Formula, Symmetry, System, Theory, Remark, Substitutional energy [eV]
rhombohedral Sc2InSe, "R-3m, rhombohedral", "gallium on the indium site, substituted fraction x = 1/7", PET-OMat-S (machine-learned potential), -, -0.1
rhombohedral Sb2Se2Te, "R-3m, rhombohedral", "tantalum on the antimony site, substituted fraction x = 1/14", r²SCAN, doubtful: it includes the strain energy of another functional's geometry, -0.2
orthorhombic La2Rh5B4, "Fmmm, orthorhombic", "gold on the rhodium site (site 1 of 3), substituted fraction x = 1/15", PBEsol, -, 1.8
tetragonal V3Cr2, "I4/mmm, tetragonal", "tungsten on the chromium site, substituted fraction x = 1/10", MACE-MPA-0 (machine-learned potential), -, 0.4
tetragonal Mg3Pt12Ge, "P4/mmm, tetragonal", "manganese on the magnesium site (site 1 of 2), substituted fraction x = 1/6", r²SCAN, -, 0.4
monoclinic Ca2Al3Si4, "P21, monoclinic", "lanthanum on the calcium site (site 1 of 2), substituted fraction x = 1/8", r²SCAN, -, -0.6
InSb-IV, "Cmcm, orthorhombic", "sodium on the indium site (site 1 of 2), substituted fraction x = 1/12", WC, doubtful: it includes the strain energy of another functional's geometry, -0.2
trigonal Pt5Se6Te4, "P3m1, trigonal", "chlorine on the selenium site (site 4 of 6), substituted fraction x = 1/18", MS1, doubtful: it includes the strain energy of another functional's geometry, 0.7
trigonal Sc3ZrGe2C2, "P3m1, trigonal", "hafnium on the scandium site (site 1 of 3), substituted fraction x = 1/12", PBEsol, -, -0.5
orthorhombic HfCrSi, "Pnma, orthorhombic", "tantalum on the hafnium site, substituted fraction x = 1/8", LDA, doubtful: it includes the strain energy of another functional's geometry, 0.5
rhombohedral Hg2Zn3S3Se2, "R3m, rhombohedral", "iodine on the selenium site (site 1 of 2), substituted fraction x = 1/8", HSE06, doubtful: it includes the strain energy of another functional's geometry, 1.4
orthorhombic In5Al2PAs6, "Imm2, orthorhombic", "hafnium on the indium site (site 2 of 5), substituted fraction x = 1/10", PBEsol, -, 0.4
hexagonal Ti5Sn3, "P63/mcm, hexagonal", "lutetium on the tin site, substituted fraction x = 1/12", LDA, doubtful: it includes the strain energy of another functional's geometry, 2.6
cubic Nb6RuIn, "Pm-3, cubic", "copper on the ruthenium site, substituted fraction x = 1/4", PET-OMat-S (machine-learned potential), -, 1.0
cubic HfCo4Ag, "F-43m, cubic", "aluminum on the cobalt site, substituted fraction x = 1/16", r²SCAN, -, -0.8
In6Al2P5As3, P1, "Fe substituting for Al (next to 2 As and 2 P), 1 in 4", MACE-MPA-0+D3(BJ) (machine-learned potential), -, 1.7
cubic TiTaWMo, "F-43m, cubic", "manganese on the molybdenum site, substituted fraction x = 1/8", PBEsol, -, 0.0
tetragonal AgInGeS4, "I-4, tetragonal", "phosphorus on the sulfur site, substituted fraction x = 1/20", LDA, doubtful: it includes the strain energy of another functional's geometry, 2.0
orthorhombic HfWSi, "Pnma, orthorhombic", "zinc on the silicon site, substituted fraction x = 1/8", LDA, doubtful: it includes the strain energy of another functional's geometry, 1.6
monoclinic H6AlO4I, "C2/c, monoclinic", "silicon on the aluminum site, substituted fraction x = 1/4", PET-OMat-S (machine-learned potential), -, 2.3
rhombohedral IrRh4, "R-3m, rhombohedral", "palladium on the rhodium site (next to 3 Ir and 9 Rh), substituted fraction x = 1/28", PET-OMat-S (machine-learned potential), -, 0.3
zinc-blende InN, -, "sodium on the indium site, substituted fraction x = 1/16", mBEEF, -, 3.2
monoclinic LaTaO4, P21/c, "Cd substituting for Ta, 1 in 4", mBEEF, doubtful: it includes the strain energy of another functional's geometry, 12.0
Ca2RhIn3, R-3m, "Sr substituting for Ca, 1 in 8", PBEsol, -, 0.2
Sr2SeBr2, -, "sulfur on the bromine site in a sheet, substituted fraction x = 1/14", r²SCAN, -, 2.8
A15 Ti3Ir, "Pm-3n, cubic", "tantalum on the titanium site, substituted fraction x = 1/24", PET-OMat-S (machine-learned potential), -, 0.1
post-perovskite MgGeO3, Cmcm, "Au substituting for Ge, 1 in 6", PBEsol, -, 6.2
tetragonal Hf5Te4, "I4/m, tetragonal", "barium on the hafnium site (12-fold site), substituted fraction x = 1/15", r²SCAN, -, 3.2
monoclinic SrCa5O6, "C2/m, monoclinic", "bismuth on the calcium site (site 1 of 3), substituted fraction x = 1/15", LDA, doubtful: it includes the strain energy of another functional's geometry, 6.3
orthorhombic Sc3InN4, "Pmmn, orthorhombic", "tin on the scandium site (site 2 of 3), substituted fraction x = 1/12", PBEsol, -, 4.8
AsO2, -, "phosphorus on the oxygen site (site 1 of 3) in a sheet, substituted fraction x = 1/16", PBEsol, -, 3.4
HfTa5N6, P-3m1, "C substituting for N (site 3 of 3), 1 in 24", PET-MAD-S 1.6 (machine-learned potential), -, 1.2